DFT results

Crystal	Symmetry	System	Method	Remark	Result
indium gallium zinc oxide	No. 10	complex formed by the Zn vacancy and Sn substituting for In, Ga and Zn ordered in rows, charge 0, spin 1/2, on the In site with 6 O at a mean 2.19 Å, about C1 symmetry, nucleus: Sn with 6 O at 2.02 to 2.15 Å, part of the defect, 4.66 Å from the atom with the most spin	hybrid DFT (HSE06)	this charge is never the stable one	Voronoi spin population of the atom 0.000 electrons
monoclinic hafnium(IV) oxide	-	Hf vacancy, charge -3, spin 1/2, about C1 symmetry, nucleus: Hf with 7 O at 1.91 to 2.30 Å, 2.09 Å from the atom with the most spin	PBEsol on HSE06 geometries	this charge is never the stable one	Voronoi spin population of the atom -0.009 electrons
hafnium zirconate	No. 7	complex formed by a H interstitial defect and F substituting for O, polar orthorhombic phase, Hf and Zr in alternate (001) planes, charge +1, spin 1/2, on the O site with 1 Hf and 2 Zr at a mean 2.11 Å, about C1 symmetry, nucleus: Zr with 7 O at 2.07 to 2.21 Å, 3.34 Å from the atom with the most spin	hybrid DFT (HSE06)	this charge is never the stable one	Voronoi spin population of the atom 0.078 electrons; atomic s spin population ρs (PAW sphere) 0.006 electrons; integrated d spin density inside the atomic PAW sphere 0.055 electrons
β-trisilicon tetranitride	-	complex formed by the N vacancy and P substituting for Si, charge -3, spin 1/2, on the N site with 3 Si at a mean 1.74 Å, about Cs symmetry, nucleus: Si with 4 N at 1.62 to 1.77 Å, 3.41 Å from the atom with the most spin	hybrid DFT (HSE06)	its atoms moved far from the named sites	Voronoi spin population of the atom -0.001 electrons; atomic s spin population ρs (PAW sphere) -0.001 electrons; p-orbital spin population in the atom's PAW sphere -0.001 electrons
alpha-quartz SiO2	P3221	N on O's site next to interstitial Cu, charge -1, spin 1/2, about C1 symmetry, nucleus: Si with 4 O at 1.65 to 1.74 Å and 1 Cu at 2.31 Å, 2.31 Å from the atom with the most spin	PBEsol on HSE06 geometries	this charge is never the stable one	Voronoi spin population of the atom 0.204 electrons
diamond cubic elemental silicon	-	complex formed by a Cr interstitial defect and a substitutional C impurity, charge 0, spin 2, about Cs symmetry, nucleus: Cr with 1 C at 2.08 Å and 8 Si at 2.39 to 2.95 Å, part of the defect and with the most spin	hybrid DFT (HSE06)	-	Voronoi spin population of the atom 3.698 electrons; atomic s spin population ρs (PAW sphere) 0.041 electrons; p-orbital spin population in the atom's PAW sphere 0.032 electrons; integrated d spin density inside the atomic PAW sphere 3.446 electrons
4H-SiC	P63mc	Mg on Si's site next to a vacancy of C, 4H polytype, charge +1, spin 1/2, on the hexagonal site of Si and the quasi-cubic site of C, about C1 symmetry, nucleus: C with 4 Si at 1.88 to 1.89 Å, 2.91 Å from the atom with the most spin, the highest in isotropic coupling's size of 3 such	r2SCAN on HSE06 geometries	-	Voronoi spin population of the atom 0.055 electrons
cubic diamond (carbon)	-	monovacancy, charge -2, spin 1, about C3v symmetry, nucleus: C with 4 C at 1.53 to 1.55 Å, 2.44 Å from the atom with the most spin, mean of 3 alike	r2SCAN on HSE06 geometries	-	Voronoi spin population of the atom 0.028 electrons